a slab model of the monoclinic Hf0.5Zr0.5O2 (111) surface (P21/c, free-standing, 6 cation layers) (Hf/Zr alternating plane by plane, clean surfaces, 1 substitutional Sr at Hf sites with 1 O vacancy in a 49 Å² lateral cell, dopants in the surface cation layer) was studied in r2SCAN+rVV10 (remark: this method missed its lab check), where its dopant segregation energy referenced to the mid-film site, negative when segregation is favored equals -2.240 eV per Sr.